Calculated properties

At the r2SCAN+rVV10 level, C14H18CdO12S2 [P-1] shows a VB1–VB2 splitting of 0.02 eV.
At the r2SCAN+rVV10 level, C12H12O7 [P-1] shows an E_form of -0.47 eV atom⁻¹.
According to r²SCAN, Sr2Mg4AgAu3 [P-4m2] has a Fermi-level density of states g(EF) in the presence of SOC of 0.46 per eV per atom.
At the r2SCAN+rVV10 level, Cr3MnTe8 [R-3m] shows a shear modulus G of 11.9 GPa, a Young's modulus of 31.9 GPa, a transverse contraction ratio of 0.34, a theoretical density of 6.38 g/cc, a modulus of hydrostatic compression of 33.3 GPa and a universal elastic anisotropy index of 2.4.